Simulation summary

## interstitial Si in amorphous Ti37Al27C36, initially placed in the largest voids and relaxed, averaged over sites
PBEsol on r²SCAN geometries results
remark: not checked against measurements; a learned potential made the glass; an estimate, as the glass settled further at some sites
heat of solution relative to bulk Si: 0.01 eV

## MoC (space group P-6m2), Ca_{Mo}, rich limits from the elemental reference phases or the onset of spontaneous vacancy formation, neglecting secondary compound phases
RPBE on r²SCAN geometries results
remark: not checked against measurements
heat of solution of bulk calcium at the Mo-rich limit: 5.20 eV
heat of solution of bulk calcium at the C-rich limit: 4.83 eV